According to rev-vdW-DF2, the transition state for diffusion of P into the Sc-terminated ScSi(010) surface (axes c < a < b, 1.7 P atoms/nm², between its most stable site on the surface and that 2.15 to 4.3 Å deep) (remark: run without spin, though it may be magnetic; the saddle leads to a state with a displaced host atom) has a h_P above the clean-surface top atomic plane of -3.12 angstrom, a nearest-neighbor P–Si distance of 2.20 angstrom, a nearest-neighbor P–Sc distance of 2.39 angstrom and a QTAIM charge of P of -1.59 e.
At the r²SCAN level, an additional F atom in a-W36Si14N50 (in one cell, at the highest saddle of the easiest endless path, with nearby atoms Si 1.92, W 2.13, N 2.16 Å away) (remark: a learned potential made the glass) shows an AIM charge of F of -0.81 e, an approximate partial molar volume of fluorine (per atom) of 7.4 Å³, a cell magnetic moment with F minus without F of 0.07 μB and a displacement of the most displaced host atom (N) of 0.56 angstrom.
At the r2SCAN+rVV10 level, a short-circuited SrNbO3/KNbO3/SrNbO3 (001) capacitor with a tetragonal P4mm film and SrO-terminated electrodes (17 cation planes thick, ending in NbO2, cubic perovskite SrNbO3 strained to fit the film, started as one domain, polarity named as it started) (remark: not checked against measurements; the film split into two opposed domains, so its polarization and field are only means; carriers spilled into the film in r2SCAN+rVV10, so barriers and fields reflect a pinned band edge, not the interface) shows a normal component of the zero-field polarisation for the structure at the film's mid-thickness of 12.5 μC cm⁻².
At the HSE level, a pair made of a sulfur-on-carbon substitution and a silicon-site vacancy (SC–VSi) in 4H-SiC (P63mc) (ground-state configuration in each charge state) (remark: the spin is unsure; its two charges lie on unlike sites or axes; not checked against measurements) shows a (0/+1) thermodynamic transition level above the valence band edge of 1.34 eV, a dε(+1/0)/dP, referenced to the VBM of -5 meV/GPa and a ∂(E_CBM − ε(+1/0))/∂P of 7 meV/GPa.
According to RPBE, Mo-for-Al substitution at the Σ9 (221)[1-10] STGB of CsCl-type NiAl (Γ = 1/0.74 atoms/nm²) (remark: not checked against measurements) has a segregation energy at the most stable site, relative to a substitutional site in bulk NiAl (negative = favorable segregation) of -0.77 eV.
At the r²SCAN level, N on O's site next to a vacancy of In in bixbyite In2O3 (Ia-3) (charge 0, C1 symmetry) shows a d(N–O) at the defect of 1.246 angstrom and a net integrated spin magnetization of 2 μB.
At the r2SCAN+rVV10 level, the band of the O-H stretch of hydrogen-bonded OH bonded to Si (2 modes per cell) at the reacting site before the step O-H* + O-MoOCl3* → (O)2MoOCl2* + HCl (earlier: MoOCl4 binds at O-H and loses Cl as HCl) on amorphous SiO2 with 4.1 OH per nm² (1.5 nm² cell) (remark: such values missed their lab check in r2SCAN+rVV10; one small patch, and a learned potential made the glass) shows a harmonic wavenumber of the lowest mode in the band of 3607 cm-1 and a ν̃_harm of the band's highest-wavenumber component of 3612 cm-1.
According to GGA-PBEsol, an ordered alloy with V on 1 of 8 Ti sites in TiN (Fm-3m) (neutral Ti7VN8 cell of symmetry Fm-3m, in tension along [100], other stresses relaxed) (remark: may be of another magnetic state) has a tensile Cauchy stress σ at a strain of 15% of 35.4 GPa and a tensile Cauchy stress σ at a strain of 17.5% of 34.7 GPa.